DFT results

compound & space group & functional & compression modulus [GPa] \\
\hline
Ti-Os-Sn compound TiOs2Sn & Fm-3m, No. 225 & SevenNet-l3i5 (machine-learned potential) & 251 \\
B2Ba3O6P2Sr3 & P-6m2, No. 187 & MACE-MPA-0 (machine-learned potential) & 52 \\
titanium ruthenium silicide TiRu2Si & Fm-3m, No. 225 & PET-OMAD-S (machine-learned potential) & 242 \\
SrPt2Hg3 & P6/mmm & DFT-PBEsol & 94 \\